First-principles data

V_O–Cl complex near the Si(001)/Si4O5N2 interface, 0.3 Å into the amorphous Si4O5N2 from interface 1 by HSE (remark: one site in one model; not checked against measurements) -> binding energy (positive if bound) relative to a free Cl atom (Fermi level at the VBM of Si) 2.39 eV
a regular Si-Si bond with added Cl near the interface of SiO2 on Si(001) (model 3), 1.6 Å into the Si from interface 1 by r²SCAN (remark: one site in one model; the passivant doesn't stay bonded at the defect; the defect moves or rebonds away from this site; not checked against measurements) -> binding energy (positive if bound) relative to a free Cl atom (charge +1 before and after) 2.86 eV